Computed values

crystal; space group; case; functional; remark; result
clean Ru(0001) surface; -; band of the up-and-down vibration of H bonded to three Ru (one mode per cell) at the reacting site after the step Et* → CH2=CH2* + H* (earlier: Et is adsorbed alone), 1.0 nm² cell; rev-vdW-DF2; "not checked against measurements; the product may have lower forms"; IR intensity per cell from the dynamic dipole normal to the surface 0.1 km/mol
gaseous SnOBr2; -; name: dibromooxotin; G0W0@ωB97X-D3(BJ)//ωB97X-D3(BJ); not checked against measurements; "ionisation energy of occupied level 8, counted from the highest, degenerate levels grouped 16.4 eV; ionisation energy of occupied level 9, counted from the highest, degenerate levels grouped 24.8 eV; ionisation energy of occupied level 10, counted from the highest, degenerate levels grouped 25.2 eV; ionisation energy of occupied level 11, counted from the highest, degenerate levels grouped 27.1 eV"
gaseous Ni(CO)3(PMe3); -; name: tricarbonyl(trimethylphosphine)nickel; G0W0@ωB97X-D3(BJ)//ωB97X-D3(BJ); not checked against measurements; "ionisation energy of occupied level 13, counted from the highest, degenerate levels grouped 15.5 eV; ionisation energy of occupied level 14, counted from the highest, degenerate levels grouped 15.9 eV; ionisation energy of occupied level 15, counted from the highest, degenerate levels grouped 18.2 eV; ionisation energy of occupied level 16, counted from the highest, degenerate levels grouped 18.4 eV; ionisation energy of occupied level 17, counted from the highest, degenerate levels grouped 18.7 eV; ionisation energy of occupied level 18, counted from the highest, degenerate levels grouped 22.9 eV"
sapphire (alumina); -; V_{O}-C_{Al}, net spin 2 μB at charge -1 and 1 μB at charge -2; DFT (r2SCAN); "the same atoms are lower as another defect; it has rearranged away from the named sites; from an extrapolated curve; such barriers missed their lab check, and real ones can be far lower"; classical hole trapping barrier from configuration-coordinate potential energy curves, defect charge -2 before capture 0.89 eV
C on Ga's site with added H near the interface of Si3N4 on the polar faces of GaN; -; 3.7 Å into the GaN from interface 1, the Ga face, (0001), of GaN against Si3N4; HISS; "one site in one model; shallow levels aren't counted; the passivant doesn't stay bonded at the defect"; "stable charge state at the VBM of GaN 2 e; stable defect charge state at EF = EC of GaN 0.00 e"
reaction MoCp(NO)* → Mo(NO)* + (Cp)* on Mo(111); -; -; rev-vdW-DF2; -; ZPE(TS) − ZPE(reactant state) -0.09 eV
surface step CHCCH(O)CHCCH* + O* → CHCCHCH(O)CC* + OH* on the (100) face of rhodium; -; -; harmonic transition-state theory on r²SCAN+rVV10//rev-vdW-DF2; the same calculation in rev-vdW-DF2 missed its lab check on barriers; "log10 of the forward rate constant in s⁻¹ at 200 °C, per site at unit coverages -3.3; log10 of the forward rate constant in s⁻¹ at 300 °C, per site at unit coverages -0.6; log10 of the forward rate constant in s⁻¹ at 400 °C, per site at unit coverages 1.4; log₁₀(k_−1/s⁻¹), reverse step, per site with θ = 1 for each reacting adsorbate, T = 300 °C 0.9"
amorphous Ta2O5 with 4.7 OH per nm²; -; "C atom (in C5H16NSi, which has no bond to the surface; bonded to 3 H and N; C-N 1.48 Å) of reacted SiMe3(NMe2) (turned into C5H16NSi (with H from the slab, with no bond to the surface)), coverage 0.79 per nm²"; r²SCAN on r²SCAN+rVV10 geometries; "one small patch, and a learned potential made the glass; the surface is metastable, as it has a lower form; other products may be lower"; "ground-state Bader charge of C 0.36 e; Bader charge on core-ionised C, counting the hole's positive charge -0.81 e; ΔN_Bader of the adsorbate (core-hole state minus ground state, overestimates charge transfer) 0.07"
bare θ-TaN(0001), ending in Ta; -; ordered monolayer of the thiol C18H38S (R-SH → RS* + ½ H2, R = octadecyl), 4.48 molecules per nm², 1 per cell; rev-vdW-DF2; "not checked against measurements; the uncoated surface has a lower, rebuilt form"; "average reaction energy per adsorbate (uncoated surface and gas as reference, negative = favourable) -4.45 eV; areal reaction energy ΔE/A (uncoated surface and gas as reference, ΔE < 0 favorable) -19.9 eV/nm²"
monoclinic zirconia; P21/c, No. 14; N_{O}-Ca_{Zr}, in its lowest form at each charge; DFT (r2SCAN); "the supercell may bias an open shell's anisotropy; not checked against measurements"; "minimum eigenvalue of the elastic dipole tensor P(q = +2), electron chemical potential at the VBM (positive for a defect that expands the host) 7.4 eV; P2 (principal elastic dipole components ordered P1 ≤ P2 ≤ P3, positive = expansive), q = +2, EF = E_VBM 16.1 eV; largest elastic dipole eigenvalue at charge +2, Fermi energy at the valence-band maximum (positive if the lattice expands) 21.0 eV"
conversion of H2O2 and Si(OSiH3)3(NHSiH3) to SiH3(NH2) and Si(OOH)(OSiH3)3 in an aqueous medium; -; undissociated molecules at 1 mol/L in pure water, no explicit solvent; PBE0-D3(BJ)/SMD//B3LYP-D4; checked against only a few measurements; Gibbs free energy of reaction at 25 °C -3.7 kJ mol⁻¹
isolated Ni adatom on clean wurtzite ZnO(10-10); -; -; HSE06+D3(BJ)//r²SCAN+rVV10; "the same calculation in r2SCAN+rVV10 missed its lab check on metal adatoms; the adatom is metastable, as it's lower once it enters or rearranges the surface; D3's coefficients switch near this geometry"; adsorption energy relative to the free atom (negative = bound) -2.059 eV